{"formula": "zircon-type gadolinium vanadate(110) slab", "case": "7.7 Å film", "xc": "DFT (PBE)", "net magnetic moment [μB per atom]": 1.17}
{"formula": "Ni6CoMn", "sg": "P4/mmm, No. 123", "xc": "DFT (PBEsol)", "net magnetic moment [μB per atom]": 1.13}